DFT results

r2SCAN predicts that W4Mo (Fmmm) (+1.6% uniaxial strain along [010]) has a lattice constant a of 3.151 Å, a lattice constant b of 4.552 Å, a lattice constant c of 22.27 Å, a density of 17.29 g/cm³, a mean distance to the nearest neighbour of 2.726 Å and a shortest distance from Mo to its first shell of neighbours of 2.724 Å. r2SCAN predicts that C49 TiSi2 (Cmcm) has an electron-phonon coupling constant λ of 0.208 and an electrons' mean free path at 300 K of 13.93 nm. r2SCAN predicts that CuAl5 (P2/m) has a density of states within about 0.2 eV of the Fermi level of 0.360 states/eV per atom. HSE06 predicts that K2CaTiS4 (P2/m) has a formation energy of -1.6 eV/atom. r2SCAN predicts that MgSO4 (Cmcm) (at 2.5 GPa) has a longest distance from S to its first shell of neighbours of 1.494 Å and a change in volume of -3.072 %. HSE06+D3(BJ) predicts that Sr2H4Se3S (Cm) has a hole mass (harmonic mean over directions) of 0.696 m_e, a highest zone-centre vibration of the computed cell of 2697 cm⁻¹ and an energy of mixing from SrH2S2 and SrH2Se2 in the P-3m1 structure of 1.298 meV/atom. MGGAC gives MnAsSe4 (P-1) a net magnetic moment of 0.4 μB/atom. PBEsol predicts that Y2NS (P6_3/mmc) has a lowest optical phonon at the zone centre (negative if imaginary) of 91.28 cm⁻¹, a resistivity from phonons at 300 K (in the basal plane) of 18.97 μΩ cm, a resistivity from phonons at 300 K (along c) of 118.5 μΩ cm, an electron-phonon coupling constant λ of 0.365 and an electrons' mean free path at 300 K of 6.812 nm. HSE12s predicts that Pt5Si (P-1) has a density of states within about 0.4 eV of the Fermi level of 0.541 states/eV per atom. PBEsol gives WAl2 (Cmcm) a phonon-limited resistivity at 300 K of 34 μΩ cm. HSE06 predicts that TiZn2Sn (P4/mmm) has a lowest optical phonon at the zone centre (negative if imaginary) of 110.8 cm⁻¹. HSE06 gives ZnSc2Au (Fm-3m) a density of states within about 0.2 eV of the Fermi level of 0.463 states/eV per atom and a mean Fermi velocity of 6.470 10⁵ m/s. rVV10 predicts that CdAt2 (R-3m) (pressurized to 1 GPa) has a volume of 38 Å³/atom. HSE06 gives chromium diselenide (CrSe2) (Pa-3) a formation energy of -0.6 eV/atom. PBEsol gives CrRu2Sn (R-3m) a lattice constant a of 4.352 Å, a lattice constant c of 10.64 Å, a density of 10.64 g/cm³ and a mean distance to the nearest neighbour of 2.660 Å. PET-MAD-S 1.6 (machine-learned potential) gives infinite-layer CaCuO2 (under uniaxial strain of +0.75% in the [110] direction) a lowest optical phonon at the zone centre (negative if imaginary) of 117.1 cm⁻¹.